Simulation summary

r2SCAN gives AgBr4Cu3 (space group P-43m, #215) a me* of 0.19 m_e.
PBE+U predicts that Ca2K3O6V (space group Fddd, #70) has a mean atomic volume of 15 Å^3/atom.
PBE+D3(BJ) predicts that Cs2K2NCl (space group Pm) (on the lattice of Cs2Rb2NCl) has a mean density of states in a window of roughly ±0.4 eV centred on EF of 0.286 states/eV per atom.
PBE+SOC predicts that a sheet of ZrSe2 has an E_vac − E_VBM of 5.4 eV.
PBEsol predicts that a 2D slab of ordered W0.5Mo0.5Te2 (ΔL/L0 = +1.5% along the in-plane direction orthogonal to a shortest lattice vector, other dimensions clamped) has an energy difference ΔE with respect to the unstrained lattice of 2.252 meV per atom and an in-plane uniaxial stress (+ tensile, − compressive) of 1.341 N/m.
LDA gives B2Fe3Ni (space group Fmm2, #42) a net magnetic moment μ of 0.8 μ_B/atom.
MACE-MPA-0 (machine-learned potential) predicts that AsClCuGa (space group I212121, #24) (remark: doubtful: it relaxed to a cell whose proportions differ from the given one's by over 8%) has a mean atomic volume of 23 Å^3/atom.
B3LYP predicts that LiSbSe2 (space group Cm, #8) (+3% biaxial (001) strain at constant perpendicular cell length) (remark: doubtful: the step to a band edge, which was taken from another method's bands, may not hold here) has a calculated minimum direct band gap of 0.889 eV.
PBEsol predicts that Fe3Ru3Si4Y2 (space group P2/m, #10) has a mean density of states in a window of roughly ±0.4 eV centred on EF of 0.807 states/eV per atom, a spin polarization near the Fermi level of -35.57 % and a largest local magnetic moment (spin contribution) of 1.416 Bohr magnetons.
r2SCAN gives a sheet of Nb2Se3S a work function of 5.8 eV.
r2SCAN gives AgBi3 (space group Pm-3m) a mean density of states in a window of roughly ±0.2 eV centred on EF of 0.747 states/eV per atom.
PBE+U gives AgFeKO2 (space group Cccm, #66) an a of 9.768 Å, a unit-cell edge length b of 11.39 Å and a cell length c of 6.134 Å.